Simulation summary

Formula  Space group  System  Functional  Remark  Result
Sc5SbTe4  I4/m, tetragonal  S_Te defect, substitution level 1/12  r2SCAN  -  ΔE_sub -1.71 eV
CuNi4Co  P4/mmm, tetragonal  -  r2SCAN  -  minimum optical phonon frequency ω_min at the Γ point (imaginary modes negative) 109.1 cm-1
La3IrAu  Cmcm  (110) surface, 11.9 Å film  HSEsol  -  average DOS within approximately ±0.2 eV of the Fermi level 0.749 states/eV per atom
Ir5TiMg2B2  P4/mbm, tetragonal  N_B defect, substitution level 1/8  HSE06  -  ΔE_sub 4.00 eV
Ga2V6C  I4/mmm, tetragonal  -  r2SCAN  doubtful: the average over energy may be far from the value at the Fermi level itself, and can even change the other way  average DOS within approximately ±0.4 eV of the Fermi level 0.720 states/eV per atom
Zr7HfS4  P-3m1, trigonal  intermediate pair  HSE06  -  average DOS within approximately ±0.4 eV of the Fermi level 0.346 states/eV per atom
ZrHf3Se6Te2  Cm, monoclinic  sheet, 1-layer  r2SCAN+D3(BJ)  -  electron affinity 4.91 eV
GeSb4STe6  P-3m1, trigonal  Hg_Sb defect (next to 6 Te), substitution level 1/16  rVV10  -  ΔE_sub 0.60 eV
MgY2S3  I4/mmm  -  r2SCAN+SOC  -  average DOS within approximately ±0.2 eV of the Fermi level 0.257 states/eV per atom
K2As3  Fmmm  -  DD-RSH-CAM  -  calculated largest spacing between adjacent energy levels near the Fermi level 1.263 eV; calculated E_LUMO − E_HOMO 1.263 eV
Ta2WSi2  P4/mbm  neutral Ta vacancy, 30-atom cell  r2SCAN  -  average DOS within approximately ±0.4 eV of the Fermi level 0.462 states/eV per atom
CdAl4As4S  Cm  -  r2SCAN  -  volume 23.3 A^3/atom
Ag3Ca5  Fmmm, orthorhombic  neutral Ca_Ag defect (9-fold site), periodic cell with 32 atoms  r2SCAN  -  average displacement of first-nearest-neighbor atoms away from the defect site 0.209 angstrom; maximum host-atom displacement 0.261 angstrom
Cu2HgSiTeS3  Cm  -  PBEsol  -  calculated energy gap 0.29 eV
Au2Ag  Cmcm  -  PET-OMAD-S (machine-learned potential)  -  volume 16.8 A^3/atom
BiAgLa2  P4/mmm, tetragonal  neutral Ag_La defect, 32 atoms per supercell, pure elements as reference  r2SCAN+SOC  doubtful: it includes the strain energy of another functional's geometry  formation enthalpy 1.30 eV
Ca2MgCu4Si3  P-4m2  Bi substituting for Si (4-fold site), 1 in 12  PET-MAD-S 1.6 (machine-learned potential)  -  ΔE_sub 0.16 eV
Bi3La7N2 (100) surface  Cmmm, orthorhombic  7.7 Å thin film  HSE06  -  calculated energy gap 0.00 eV
HgNa2K2As2 (11-20) surface  R-3m, rhombohedral  5.3 Å thin film  MS0  -  electron affinity 1.88 eV
Bi2GaHf6  P-62m, hexagonal  neutral V_Hf defect (12-fold site), periodic cell with 27 atoms  HSE06  -  average DOS within approximately ±0.4 eV of the Fermi level 0.448 states/eV per atom
PtZrSe2Te2  P-3m1, trigonal  neutral V_Pt defect, 24 atoms per supercell, pure elements as reference  r2SCAN+rVV10  -  formation enthalpy 2.78 eV
Mo2LaSi2C  P4/mmm, tetragonal  Ge_Si defect, substitution level 1/8  HSE06  -  average DOS within approximately ±0.4 eV of the Fermi level 0.343 states/eV per atom
LiNaPo  P4/nmm, tetragonal  Cd_Li defect, substitution level 1/8  r2SCAN  -  ΔE_sub 2.21 eV
MgPb4Te2SSe2  I4mm, tetragonal  -  r2SCAN  -  volume 30.1 A^3/atom